Simulation summary

* ZrCu$_{4}$Al$_{8}$ (space group I4/mmm, No. 139): DFT (PBEsol) bulk modulus 121 GPa
* Mg2ZnAl2 (space group P2/m): HSEsol+SOC calculated band gap 0.0 eV